Relaxed structures from a DFT study of a free-standing (101) film of 8 cation layers cut from polar orthorhombic (Pca21) Hf0.5Zr0.5O2; polar axis c, Hf and Zr in alternate planes, with 1 H2O taken up on each face per 37 Å² cell

They can include metastable forms, forms that only their symmetry keeps from distorting, and reference structures, such as a clean host or a free molecule. Many lattices were held, and may come from another functional. Learned potentials proposed many of the starting structures, and made any amorphous part.

A film (4 H, 8 Hf, 34 O and 8 Zr atoms), relaxed in r2SCAN+rVV10:
54
Lattice="5.0387 0 0 0 7.3042 0 0 0 32" pbc="T T F"
H 1.642 3.78 6.979
O 1.503 4.221 7.817
H 1.853 6.105 7.854
O 1.936 6.984 8.258
O 4.916 2.077 9.521
Zr 1.12 3.782 9.701
Hf 1.083 0.405 9.84
O 2.297 2.036 9.88
O 0.219 5.729 10.067
O 2.816 4.291 10.77
Zr 3.707 2.165 11.263
O 2.436 0 11.454
Hf 3.869 5.798 11.545
O 4.937 0.489 11.682
O 0.214 3.536 11.723
O 2.861 2.583 13.11
O 0.047 5.667 13.172
Zr 1.274 0.069 13.347
O 2.546 5.424 13.332
Hf 1.212 3.8 13.499
O 0.455 1.854 13.973
O 3.049 0.335 14.475
Zr 3.756 5.68 15.02
Hf 3.738 2.142 15.083
O 4.994 3.985 15.192
O 0.536 6.79 15.313
O 2.475 3.801 15.356
O 5.001 1.853 16.749
O 3.011 6.183 16.826
O 2.482 1.667 16.908
Zr 1.209 3.546 17.029
Hf 1.228 0.002 17.118
O 0.483 5.347 17.644
O 2.991 3.835 18.144
Zr 3.719 1.878 18.63
O 5.021 0.219 18.77
Hf 3.769 5.625 18.774
O 0.36 3.072 19.024
O 2.523 7.302 18.951
O 2.687 2.15 20.412
O 2.397 5.163 20.435
O 4.931 5.627 20.631
Zr 1.314 7.184 20.59
Hf 1.166 3.521 20.856
O 0.239 1.398 21.314
O 2.723 7.28 22.06
O 4.788 3.623 22.245
Zr 3.581 5.262 22.302
Hf 3.606 1.911 22.388
O 2.355 3.575 22.603
O 4.504 6.042 23.823
H 4.424 6.938 24.204
O 4.021 1.425 24.255
H 4.314 1.919 25.021
